Cr2CdC (space group R3m); LDA; theoretical band gap 0.00 eV